crystal; symmetry; system; functional; surface energy [J/m2]
Y2In; P63/mmc; (11-20) surface, 8.0 Å film; PBEsol; 1.08